Formula, Symmetry, Case, Theory, Remark, Highest optical phonon frequency at Γ [1/cm]
CoTa4Si, "I422, No. 97", "+1.6% uniaxial strain along [110], other dimensions held", DFT-r2SCAN, without LO-TO splitting, 425